First-principles data

PET-MAD-S 1.6 (machine-learned potential) run on Ag2HgSiS3Se (Cm), (010) surface, 3.9 Å film finished: γ_surf = 0.43 J/m²
DFT (r2SCAN) run on Pd₈GaTe₂(1 0 0) slab (No. 2), 8.1 Å film (remark: doubtful: the cells may differ in a second way, such as a distortion that only some of them made, so their differences needn't come from the stated change) finished: γ_surf = 1.02 J/m²
DFT (r2SCAN) run on Th₂Pd₂In(1 0 0) slab (No. 127), 3.9 Å film finished: γ_surf = 1.52 J/m²
DFT (r2SCAN) run on CrP4 (C2/c), (001) surface, 7.9 Å film (remark: doubtful) finished: γ_surf = 0.50 J/m²
hybrid DFT (HSE06) run on Nb₂CuZn₃(10-10) slab (No. 194), 13.0 Å film (remark: doubtful: it includes the strain energy of another functional's geometry) finished: γ_surf = 1.83 J/m²
DFT (PBEsol) run on SnHgS₂(11-20) slab (No. 164), 5.4 Å film finished: γ_surf = 0.46 J/m²
DFT (r2SCAN) run on NbRu₆Al₅(0 0 1) slab (No. 71), 19.1 Å film finished: γ_surf = 2.43 J/m²
MACE-MPA-0+D3(BJ) (machine-learned potential) run on MgCd3Zn2S6 (P31m), (10-10) surface, 12.0 Å film finished: γ_surf = 0.49 J/m²
MACE-MPA-0 (machine-learned potential) run on Mg2ScZn (P4mm), (110) surface, 13.3 Å film finished: γ_surf = 0.90 J/m²
DFT (r2SCAN) run on V4Mo4Cr (I4/mmm), (110) surface, 12.8 Å film finished: γ_surf = 2.75 J/m²
optB88-vdW run on La₂GaAl₂Ge(11-20) slab (No. 187), 4.3 Å film (remark: doubtful: it includes the strain energy of another functional's geometry) finished: γ_surf = 1.25 J/m²
r2SCAN+rVV10 run on TaNbMoMn(1 1 0) slab (No. 99), 6.6 Å film (remark: doubtful: the cells may be in different spin or electronic states, so their differences needn't come from the stated change) finished: γ_surf = 2.80 J/m²